First-principles data

compound; case; functional; remark; result
fluorinated wurtzite ZnO(10-10), with 11.9 F per nm²; ligand transfer F* + Al(NMe2)3 → NMe2* + AlF(NMe2)2, which hands NMe2 to a top Zn atom (originally bonded to 4 F and 1 O), 1.34 nm² cell; r²SCAN+rVV10; "not checked against measurements; its electronic state is in doubt; the surface is metastable, as it has a lower form"; "adsorption energy before reaction (negative if bound) -2.54 eV; reaction energy (from the separated reactants to the adsorbed products, before desorption) -2.77 eV; desorption energy of the gaseous product 1.69 eV"
Al(CH3CH(CH2)CH3)3 adsorbed on Al/Sc-terminated Al3Sc(111) precovered with 2.0 (MeCp) per nm²; 2.03 nm² surface supercell; rev-vdW-DF2; -; "net Bader charge on the adsorbate -0.33 e; work function change on adsorption 0.04 eV; highest harmonic wavenumber of the adsorbate 3016 cm-1"
hydroxylated m-HfO₂(-111) with 2.3 terminal OH, 2.3 bridging OH and 2.3 H₂O per nm²; "surface O atom (bonded to H and 2 Hf; 0.6 Å below the adsorbate-free surface's top heavy atom) beside the adsorbed product of the step O-H* + Zr(NMe2)4 → O-Zr(NMe2)3* + HNMe2, adsorption density 0.76 nm⁻²"; r²SCAN ΔSCF on r²SCAN+rVV10 geometries; "its lab check passed, but had no case like this; the product may have lower forms"; "core-level O 1s binding energy (from the vacuum level of the adsorbate-free surface, calibrated to one measured line) 535.83 eV; core-level O 1s binding-energy shift (relative to the substrate's own line) 1.09 eV; initial-state part of the O 1s shift (relative to the substrate's own line) 0.32 eV; final-state (screening) part of the O 1s shift (relative to the substrate's own line) 0.77 eV"
germanium-I; Ir_Ge defect, lowest-energy structure taken separately for each charge; HSE06; the spin is unsure; "change in formation energy at a hydrostatic volume change of -1.5% (charge -1, Fermi level at the valence band top) -27 meV; change in formation energy at a hydrostatic volume change of +1.5% (charge -1, Fermi level at the valence band top) 24 meV; change in formation energy at -2% biaxial strain in the (001) plane in the most favourable orientation (charge -1, Fermi level at the valence band top) -346 meV; change in formation energy at +2% biaxial strain in the (001) plane in the most favourable orientation (charge -1, Fermi level at the valence band top) -281 meV; change in formation energy at -1% strain under uniaxial stress along [110] in the most favourable orientation (charge -1, Fermi level at the valence band top) -126 meV; change in formation energy at +1% strain under uniaxial stress along [110] in the most favourable orientation (charge -1, Fermi level at the valence band top) -145 meV"
clean rutile GeO₂ (110) surface; ordered monolayer of the carboxylic acid C7H6O2 (R-COOH → RCOO* + H*, R = phenyl, H* on a surface anion), coverage 3.74 molecules nm⁻², 2 per surface cell; r²SCAN+rVV10 on rev-vdW-DF2 geometries; "not checked against measurements; sensitive to the slab's thickness"; reaction energy per molecule (from the uncoated surface and the gas, negative if favourable) -2.46 eV
an O vacancy near the interface of amorphous Hf0.5Zr0.5O2 on amorphous SiO2; 1.3 Å into the amorphous Hf0.5Zr0.5O2 from interface 2, total charge +1, reaction: H in the O vacancy → the vacancy + H on a nearby anion; r²SCAN; "one path at one site in one model; not checked against measurements"; "forward barrier 2.63 eV; reverse barrier 0.31 eV; reaction energy (final less initial state) 2.32 eV"
amorphous SiOCN with 11% H (modelled as Si40O40N18C10H14); reaction Si-N + CH3OH → Si-OCH3 + H-N of one molecule with one Si-N bond, mean over 3 typical bonds; r²SCAN+rVV10; "barely checked against measurements; the glass is a bond-switching model; probably about 0.2 eV too low, to judge by coupled cluster on molecules; at some sites the attacked bond doesn't fully break; at some sites a higher saddle may lie on the way"; "transition-state energy (relative to the free gas and the empty glass) 2.07 eV; activation barrier (from the molecule's lowest state beside the bond) 2.49 eV"
(0001) face of AlN with three quarters of its outermost aluminum atoms bound to OH and the remainder to H₂O; "N atom (in C8H26HfN4; bonded to 2 C and Hf; one of 2 alike) of reacted Hf(NMe2)4 (turned into C8H26HfN4 (with H2 from the slab, on O)), adsorption density 1.00 nm⁻²"; PBEsol ΔSCF on r²SCAN+rVV10 geometries; "not checked against measurements; the slab has an unscreened polarization field; the surface is metastable, as it has a lower form; other products may be lower"; core-level N 1s binding-energy shift (relative to N bonded to 2 C and Hf in gaseous Hf(NMe2)4) 0.62 eV
clean MgO(100); reacted NF3 (split into FN (on Mg and O) and 2 × F (on Mg)), adsorption density 0.71 nm⁻²; r²SCAN on r²SCAN+rVV10 geometries; other products may be lower; shift of the vacuum level by the adsorbate (relative to the adsorbate-free surface) 1.23 eV
an extra Ir atom in amorphous MgSiO3; charge +1, mean over cells; r²SCAN; "not checked against measurements; a learned potential made the glass"; barrier to migrate 10 Å from its lowest site 2.65 eV
dissociative electron ionisation of an isolated Ni(CO)₂(N₂) molecule into Ni(CO)₂⁺, neutral N₂ and 2 outgoing electrons; -; CCSD(T)//ωB97X-D3(BJ); "not checked against measurements; some of this molecule's thresholds have a large triples correction"; thermochemical threshold energy at 0 K 8.56 eV
single interstitial Rh atom in a-La₂O₃; charge state q = +1, electron chemical potential at midgap, average over the cells' most stable sites; PBEsol on r²SCAN geometries; "not checked against measurements; a learned potential made the glass; the glass settled further in some cells"; "solution energy (against bulk Rh) 1.16 eV; solution energy (against a free Rh atom) -5.51 eV"
Sc at the Σ17 (410)[001] symmetric tilt grain boundary in fcc Cu; one solute atom per 0.79 nm²; r²SCAN; this method missed its lab check; segregation energy from a substitutional site in bulk Cu (negative if bound) (most stable site) -1.51 eV
F⁻-mediated scission, with NH₄⁺ present, of the Ge-Ge σ bond in GeH(GeH₃)₂-GeH₃ in water (cluster model of germanium); microsolvated by 3 additional H2O, c(preassociated etchant) = 1 mol/L, direct path without an adduct; r²SCAN-D4/SMD//B3LYP-D4; "this method missed its lab check; ωB97M-V's barriers for Ge and SiGe are far above those from measured etch rates"; "Gibbs energy barrier at 25 °C (largest rise from the reactants or any minimum reached first) 151.1 kJ/mol; log10 of the Eyring rate per bond in s⁻¹ (25 °C, 1 mol/L of preassociated etchant) -13.7"
Ga-Zn-O in the amorphous phase (Ga:Zn at. ratio 1:1); "O atom (bonded to 3 Ga; to 3 Ga and 1 Zn without the defect; 3.37 Å from the defect) at interstitial H (charge -1; as a hydroxyl; nearest metals Zn at 2.2 Å, Zn at 2.3 Å, Ga at 2.4 Å, Ga at 2.5 Å and Zn at 2.6 Å)"; r²SCAN; "not checked against measurements; a learned potential made the glass; metals trap two of the electrons; includes a lasting rearrangement of the glass; without the cell's charged background, about 0.2 eV higher per unit of positive charge; with the core hole its sign may differ"; "initial-state O 1s binding-energy shift (relative to its element's mean in the defect-free film) -0.16 eV; initial-state O 1s binding-energy shift (relative to the same atom without the defect) -0.01 eV"
wurtzite Al0.75Sc0.25N with O on 6.25% of the anion sites and compensating vacancies on 2.08% of the cation sites; (0001) film at +2% biaxial strain, one quasi-random Al35Sc12N45O3 cell, uniform polarization reversal through the layered hexagonal structure; r²SCAN; "the same calculation in r2SCAN+rVV10 missed its lab check; real films switch at far lower fields"; "intrinsic coercive field from the path's steepest slope (forward) 20.2 MV/cm; intrinsic coercive field from the path's steepest slope (backward) 18.4 MV/cm"